DFT results

With PBEsol ΔSCF on r2SCAN+rVV10 geometries, we obtain for a C atom (in C9H24HfN3; bonded to 3 H and C; one of 3 alike) of the adsorbed product of the step N-H* + Hf(NEtMe)4 → N-Hf(NEtMe)3* + HNEtMe on α-cristobalite SiO2(101) with 4.9 NH2 per nm² (coverage 0.61 per nm²) (remark: not checked against measurements; one of several forms of this termination; the surface is metastable, as it has a lower form; the product may have lower forms) a core-level C 1s binding-energy shift (relative to C bonded to 3 H and C in gaseous Hf(NEtMe)4) of -1.14 eV.